PBEsol+D3(BJ) run on In2GaPAs2 (space group Imm2), neutral As vacancy (next to 2 Ga and 2 In), 30-atom cell (remark: doubtful) finished: net spin magnetisation per cell = 0.001 Bohr magnetons, maximum local spin moment = 0.000 Bohr magnetons